r2SCAN+rVV10 run on (101) surface of α-cristobalite SiO2 with 4.9 Q³ silanols/nm², band of the O-H stretch of hydrogen-bonded OH bonded to Hf and Si (one mode per cell) at the reacting site before the step O-HfCl3* + MeNH2 → O-HfCl2(NHMe)* + HCl (earlier: HfCl4 binds at O-H and loses Cl as HCl), 1.6 nm² cell (remark: not checked against measurements) finished: IR intensity per cell from the dynamic dipole normal to the surface = 0.1 km/mol
r2SCAN+rVV10 run on hydroxylated α-Al2O3(0001) with a bridging OH density of 15.3 nm⁻², band of the O-H stretch of hydrogen-bonded OH bonded to two Al (the higher in wavenumber of 2 such; one mode per cell) at the reacting site before the step O-SiMe3* + TiCl4 → O-TiCl3* + SiMe3Cl (earlier: SiMe3(NMe2) binds at O-H and loses NMe2 as HNMe2), 1.4 nm² cell (remark: such values missed their lab check in r2SCAN+rVV10) finished: harmonic frequency = 3861 1/cm, harmonic band position after H → D exchange = 2809 1/cm
HSE06 run on h-BN, complex of substitutional C on the B site and substitutional C on the B site, at the measured lattice, charge +1, spin 1/2, about C2v symmetry, nucleus: N with 2 C at 1.39 Å and 1 B at 1.52 Å, 1.39 Å from the atom with the most spin finished: p-orbital spin population in the atom's PAW sphere = -0.060 electrons
PBEsol ΔSCF on r2SCAN geometries run on monoclinic ZrO2, complex of substitutional Ti on the Zr site and substitutional Sc on the Zr site, charge -1, atom: O with 1 Ti at 1.83 Å, 1 Sc at 2.16 Å and 1 Zr at 2.19 Å, 1.8 Å from the defect (remark: such values missed their lab check) finished: O 1s BE shift referenced to the same crystallographic site in the pristine host = -0.16 eV, O 1s core-level shift with respect to the site-averaged pristine bulk value = -0.39 eV